| Formula | Case | Functional | Remark | Order of magnitude, log10(k/s⁻¹), of the forward rate with zero-point vibrational energy correction at 125 °C | Order of magnitude, log10(k/s⁻¹), of the forward rate with zero-point vibrational energy correction at 400 °C |
|---|---|---|---|---|---|
| V_O near the SiO2/4H-SiC(11-20) interface | 0.0 Å into the amorphous SiO2 from interface 1, total charge 0, reaction: Si-Si + H2 → Si-H + H-Si | HSE06 + transition-state theory with a kT/h prefactor | one path at one site in one model; may include a change elsewhere in the stack; the reactants have a lower arrangement; not checked against measurements | -10.5 | -0.7 |